With DFT-r2SCAN, we obtain for Hf3VPt4 (I4mm) (remark: doubtful: the cell and its end members may not have kept one structure) an energy of mixing from HfPt and VPt in the P4/nmm structure of 47.70 meV/atom.
Calculations on Hf1 Pt4 V3 (No. 107) with OFR2 (remark: doubtful: the cell and its end members may not have kept one structure) yield an energy of mixing from HfPt and VPt in the P4/nmm structure of 36.59 meV/atom.